Calculated properties

We ran HSE06 on r²SCAN+rVV10 geometries on polar Pca2₁ HfO2 containing Gd on 6.25% of cation sites together with compensating O-site vacancies on 1.56% of O sites ((001)-oriented film at -3% epitaxial strain, biaxial, one Hf30Gd2O63 special quasirandom structure, uniform switching through the t-phase) (remark: 4f levels left out) and found that its calculated band-gap energy (at the transition state) is 5.16 eV.

We ran PBEsol ΔSCF on r²SCAN+rVV10 geometries on a C atom (in C4H9Si; bonded to 2 H and Si, and to Si of the surface; one of 3 alike) of reacted SiMe4 (split into C4H9Si (on Si) and 3 × H (on N)) on clean β-Si3N4(0001) surface (adsorbed at a surface density of 0.67 × 10¹⁴ per cm²) (remark: not checked against measurements; the surface is metastable, as it has a lower form; other products may be lower) and found that its core-level C 1s binding-energy shift (relative to C bonded to 3 H and Si in gaseous SiMe4) is -0.23 eV.

When a hafnium atom occupying an aluminum lattice site paired with a magnesium atom occupying an aluminum lattice site (Hf_Al–Mg_Al) in alpha-aluminum oxide (charge -1, spin 1/2, about C3 symmetry, nucleus: O with 3 Al at 1.83 to 1.96 Å and 1 Hf at 2.05 Å, 2.05 Å from the atom with the most spin, mean of 3 alike) is calculated with PBEsol on HSE06 geometries, the Fermi contact hyperfine coupling a_iso of ¹⁷O is -1.68 MHz, the ¹⁷O dipolar hyperfine coupling T (A∥ = a_iso + 2T) is -2.77 MHz, the ¹⁷O quadrupolar coupling constant CQ is 2.49 MHz and the atomic spin population (Voronoi partitioning) is 0.043 electrons.

We ran r²SCAN on an H atom (neighbours Zn at 1.85 Å (which has 4 O), In at 2.02 Å (5 O), Zn at 2.10 Å (4 O); nearest O at 2.47 and 2.49 Å) at an O vacancy with one H 2.6 Å away (charge -1; as H on metal; the missing O was bonded to 1 In, 1 Ga and 2 Zn; the metals nearest to the vacant site are Ga at 1.6 Å, In at 1.7 Å, Zn at 2.2 Å, Zn at 2.3 Å and Zn at 3.6 Å) in In-Ga-Zn oxide (amorphous, 2:1:1 metal atomic ratio) (remark: such values missed their lab check, which had only other elements; a learned potential made the glass; metals trap two of the electrons, and in HSE06 such forms are almost never as stable as charge +1) and found that its C_Q (e²qQ/h) of ²H is 0.029 MHz and its EFG asymmetry parameter η is 0.37.

We ran r²SCAN+rVV10 on antipolar orthorhombic (Pbca) ZrO2 with Ga on 6.25% of the cation sites and compensating vacancies on 1.56% of the O sites (clamped to the polar phase's (001) plane at +3% biaxial strain, in its own lowest orientation, one quasi-random Zr30Ga2O63 cell) (remark: not checked against measurements; the polar phase is strongly distorted) and found that its total energy relative to the ferroelectric orthorhombic (Pca2_1) film is 2.3 meV per formula unit.

We ran HSE06 on a selenium atom occupying an oxygen lattice site (Se_O) in m-zirconium dioxide (charge -1, spin 1/2, on the O site with 3 Zr at a mean 2.09 Å, about C1 symmetry, nucleus: Zr with 7 O at 2.06 to 2.31 Å, 5.59 Å from the atom with the most spin) (remark: hardly checked against measurements for such a metal; the orbital term is left out, and may be large; the isotropic part lacks core polarization) and found that its Zr-91 spin-dipolar hyperfine constant A_dip (A∥ = A_iso + 2A_dip) is 0.28 MHz.

We ran HSE06 on r²SCAN geometries on an O atom (bonded to 1 In, 1 Ga and 1 Zn at 1.83 to 2.06 Å) in In-Ga-Zn oxide (amorphous, 4:1:1 metal atomic ratio) (non-defective cell, melt-quench realization 7) (remark: such values missed their lab check; a learned potential made the glass) and found that its ¹⁷O quadrupole coupling constant (C_Q) is 5.42 MHz.

When a single GaSe-type AlSe layer on a single SnS2 layer in antiparallel orientation and AbC AccA registry (registry given bottom first, anions in caps, strained to a shared lattice constant a) is calculated with HSE06 on r²SCAN+rVV10 geometries (remark: not checked against measurements), the valence band maximum with respect to the top-side vacuum level, at 0.33 of the Γ→K distance is -6.350 eV, the fraction of the VBM state localized on layer 1 from the bottom is 6 %, the fraction of the VBM state localized on layer 2 from the bottom is 94 %, the CBM energy at the M point referenced to the top-surface vacuum level is -4.951 eV, the proportion of the conduction-band-edge state localised in layer 1 from the bottom is 98 % and the proportion of the conduction-band-edge state localised in layer 2 from the bottom is 2 %.